DFT results

ωB97X-D3(BJ) predicts that gaseous Me2CO (name: acetone) has a sum of Hirshfeld atomic charges within each CH₃ group of 0.06 e, a q_Hirshfeld of the C atom not bonded to H of 0.13 e and a Hirshfeld charge of the oxygen atom of -0.25 e.
ωB97X-D3(BJ) gives gaseous Si2H5(NiPr2)⁺ (doublet, cation of: (diisopropylamino)disilane) a sum of Hirshfeld atomic charges within each CH₃ group of 0.11 e, a sum of Hirshfeld atomic charges within each CH group of 0.10 e, a Hirshfeld charge of the nitrogen atom of -0.01 e, a Hirshfeld charge summed over the atoms of the SiH₂ moiety of 0.25 e, a Hirshfeld charge summed over the atoms of the SiH₃ moiety of 0.14 e and a Hirshfeld spin density on each CH₃ group of 0.04.
ωB97X-D3(BJ) predicts that gaseous NtBu (name: tert-butylnitrene) has a sum of Hirshfeld atomic charges within each CH₃ group of 0.04 e, a q_Hirshfeld of the C atom not bonded to H of 0.01 e, a Hirshfeld charge of the nitrogen atom of -0.11 e, a Hirshfeld spin density on each CH₃ group of 0.07, a spin population from Hirshfeld analysis on the carbon atom carrying no hydrogen of 0.10 and a Hirshfeld spin density on N of 1.69.
ωB97X-D3(BJ) gives gaseous (SiMeCl2)2⁻ (doublet, anion of: 1,1,2,2-tetrachloro-1,2-dimethyldisilane) a sum of Hirshfeld atomic charges within each CH₃ group of -0.15 e, a Hirshfeld charge per Si atom of 0.15 e, a least positive Hirshfeld partial charge among the chlorine atoms of -0.29 e, a most positive Hirshfeld charge on a single Cl atom of -0.21 e, a Hirshfeld spin density on each CH₃ group of 0.02 and a Hirshfeld spin population on each Si atom of 0.33.
ωB97X-D3(BJ) gives gaseous Me2O⁺ (doublet, cation of: dimethyl ether) a sum of Hirshfeld atomic charges within each CH₃ group of 0.44 e, a Hirshfeld charge of the oxygen atom of 0.12 e, a Hirshfeld spin density on each CH₃ group of 0.18 and a Hirshfeld spin density on O of 0.64.
ωB97X-D3(BJ) gives gaseous Me2SO (name: dimethyl sulfoxide) a sum of Hirshfeld atomic charges within each CH₃ group of 0.05 e, a Hirshfeld charge of the sulfur atom of 0.29 e and a Hirshfeld charge of the oxygen atom of -0.39 e.
ωB97X-D3(BJ) predicts that gaseous Me2SO2⁺ (doublet, cation of: dimethyl sulfone) has a sum of Hirshfeld atomic charges within each CH₃ group of 0.30 e, a Hirshfeld charge of the sulfur atom of 0.58 e, a least positive Hirshfeld partial charge among the oxygen atoms of -0.20 e, a most positive Hirshfeld charge on a single O atom of 0.03 e, a Hirshfeld spin density on each CH₃ group of 0.07 and a Hirshfeld spin density on S of 0.07.
ωB97X-D3(BJ) gives gaseous C2H6 (name: ethane) a sum of Hirshfeld atomic charges within each CH₃ group of 0.00 e.
ωB97X-D3(BJ) predicts that gaseous (SiMe2O)3 (name: hexamethylcyclotrisiloxane) has a sum of Hirshfeld atomic charges within each CH₃ group of -0.08 e, a Hirshfeld charge per Si atom of 0.51 e and a Hirshfeld charge per O atom of -0.36 e.
ωB97X-D3(BJ) gives gaseous TMCTS (name: 2,4,6,8-tetramethylcyclotetrasiloxane) a sum of Hirshfeld atomic charges within each CH₃ group of -0.06 e, a sum of Hirshfeld atomic charges within each SiH group of 0.41 e and a Hirshfeld charge per O atom of -0.35 e.
ωB97X-D3(BJ) gives gaseous Me2SO2 (name: dimethyl sulfone) a sum of Hirshfeld atomic charges within each CH₃ group of 0.09 e, a Hirshfeld charge of the sulfur atom of 0.47 e and a Hirshfeld charge per O atom of -0.33 e.
ωB97X-D3(BJ) gives gaseous CMe4 (name: neopentane) a sum of Hirshfeld atomic charges within each CH₃ group of 0.00 e and a q_Hirshfeld of the C atom not bonded to H of -0.01 e.